Calculations on Ti₂CN [R-3m] with GGA-PBE yield a volume of 9.9 Å³ per atom. With GGA-PBEsol, we obtain for Au₃CuSn₄ [Pmma] a volume of 21.5 Å³ per atom.